First-principles data

indium interstitial in amorphous Ta2O5, charge state +2, averaged over the lowest-energy site in each cell
functional: r2SCAN
remark: this method missed its lab check; a learned potential made the glass
minimum interatomic distance to In: 2.17 Å

GaN (P63mc), In on Ga's site at the threading mixed (a+c) dislocation, Burgers vector 1/3⟨11-23⟩, line along [0001], glide plane (1-100), lowest core structure found, one defect per 10.4 Å of line
functional: r2SCAN
dNN(In), bulk, q = 0: 2.11 Å
Löwdin charge of In in the bulk, charge state 0: 0.99 e
defect-induced volume change upon relaxation in the bulk, charge 0: 7.5 Å^3

Si (Fd-3m, No. 227), In substituting for Si at the 90° Shockley partial, Burgers vector 1/6⟨112⟩, line along ⟨110⟩, glide plane (111), core structure: glide set, with the single-period reconstruction, one defect per 15.4 Å of line
functional: r2SCAN
distance between In and its closest neighboring atom at the core, charge -1: 2.54 Å
Löwdin Q(In), core site, charge state -1: -0.06 e
distance from the dislocation core center to the most stable site, q = -1: 3.5 Å
ΔV/V (Voronoi) of its most favorable site in the clean core (q = -1): 6.3 %

SiC (P6_3mc, No. 186), Si-site In impurity at the basal 30° Shockley partial dislocation with C core, 4H polytype, Burgers vector 1/3⟨1-100⟩, line along ⟨11-20⟩, glide plane (0001), core structure: glide set, with its core atoms paired along the line, one defect per 12.3 Å of line
functional: r2SCAN
dNN(In), bulk, q = -1: 2.12 Å
Löwdin charge of In in the bulk, charge state -1: 0.66 e

Mo (Im-3m), In on Mo's site at the 1/2⟨111⟩ edge dislocation, Burgers vector 1/2⟨111⟩, line along ⟨112⟩, glide plane (110), one defect per 7.7 Å of line
functional: PBEsol
nearest-neighbor distance of In at the dislocation core: 2.77 Å
q_Löwdin(In) at the dislocation core: -0.81 e
separation between the most favourable binding site and the centre of the dislocation core: 1.8 Å
excess Voronoi cell volume at its preferred segregation site in the solute-free core: 15.5 %